Computed values

crystal	symmetry	case	functional	density of states within about 0.4 eV of the Fermi level [states/eV per atom]
hexagonal Ga2Cu4ZrSc	P-6m2, hexagonal	Sc_Ga^{×} defect, 32-atom simulation cell	r2SCAN	0.440
orthorhombic AgRhMg3	Cmcm, orthorhombic	C_i^{×} defect, 30-atom simulation cell	SCAN+rVV10	0.378